Crystal, Space group, Case, Method, Result, measured
PdSe2Br6, P-1, at 1 gigapascals, r2SCAN+D3(BJ), unit-cell edge length a 4.236 Å; lattice constant b 7.313 Å; lattice constant c 8.752 Å; mass density 4.803 g/cm3; mean distance to the closest neighbouring atom 2.371 Å; shortest Pd–neighbor distance in the first coordination shell 2.410 Å, -
La2NiZn, Amm2, at 4.5 GPa, PBEsol, unit-cell edge length a 4.320 Å; lattice constant b 3.785 Å; lattice constant c 10.72 Å; mass density 7.612 g/cm3; mean distance to the closest neighbouring atom 2.715 Å; shortest Ni–neighbor distance in the first coordination shell 2.501 Å, -
Zn2Au2Pd, R-3m, -, r²SCAN, unit-cell edge length a 4.309 Å; lattice constant c 14.42 Å; mass density 13.56 g/cm3; mean distance to the closest neighbouring atom 2.626 Å; shortest Au–neighbor distance in the first coordination shell 2.618 Å; longest Au bond length in the first coordination shell 3.283 Å, -
ZnInF3, Pm-3m, -, HSE06, unit-cell edge length a 4.157 Å; mass density 5.482 g/cm3; mean distance to the closest neighbouring atom 2.251 Å, -
Sn2Si5C, Cmm2, -, r²SCAN, unit-cell edge length a 7.620 Å; lattice constant b 7.761 Å; lattice constant c 5.512 Å; mass density 3.972 g/cm3; mean distance to the closest neighbouring atom 2.215 Å, -
AgAlSe2 (silver aluminium diselenide), P3m1, -, HSE06, unit-cell edge length a 3.720 Å; lattice constant c 7.144 Å; mass density 5.678 g/cm3; mean distance to the closest neighbouring atom 2.548 Å; shortest Se–neighbor distance in the first coordination shell 2.515 Å; longest Se bond length in the first coordination shell 2.802 Å, "AgAlSe2 (chalcopyrite, I-42d): density = 5.07 g/cm³ (X-ray)"
MgCa4S5, Immm, -, HSE06, unit-cell edge length a 3.950 Å; lattice constant b 5.636 Å; lattice constant c 19.79 Å; mass density 2.600 g/cm3; mean distance to the closest neighbouring atom 2.762 Å; average distance d_avg from S to the 6 nearest atoms 2.804 Å, -
PtIr5, Cmmm, -, r²SCAN, unit-cell edge length a 3.855 Å; lattice constant b 11.61 Å; lattice constant c 3.855 Å; mass density 22.25 g/cm3; mean distance to the closest neighbouring atom 2.690 Å; shortest Ir–neighbor distance in the first coordination shell 2.663 Å, -